Computed values

r2SCAN+rVV10 on rescaled r2SCAN geometries gives the Fᵢ defect in tungsten (Im-3m, cubic) (at 1 bar F₂, assuming no compound formation) (remark: not checked against measurements) a log10 of the equilibrium concentration of dissolved F in atoms per host atom at 100 °C of -42.9, a log10 of the equilibrium concentration of dissolved F in atoms per host atom at 400 °C of -25.6 and a log10 of the equilibrium concentration of dissolved F in atoms per host atom at 800 °C of -17.5.